First-principles data

Compound	Case	Method	Nearest-neighbor Sb-P distance (charge state +2) [angstrom]	Sb displacement from the ideal lattice site, charge state +2 [angstrom]	Nearest-neighbor Sb-P distance (charge state +1) [angstrom]	Sb displacement from the ideal lattice site, charge state +1 [angstrom]	Nearest-neighbor Sb-P distance (charge state 0) [angstrom]	Sb displacement from the ideal lattice site, charge state 0 [angstrom]
zinc-blende AlP	point defect Sb_Al	hybrid DFT (HSE06)	2.48	0.04	2.54	0.09	2.56	0.49